At the r2SCAN level, Rb2NaZrOF5 (space group I4mm) shows an E_above_hull of 11 meV per atom, a cohesive energy per atom of 4.92 eV atom⁻¹ and a density ρ of 3.99 g/cm3. At the r2SCAN level, PdPt$_{4}$ (space group #71) shows a μ_Pd of 0.22 Bohr magnetons.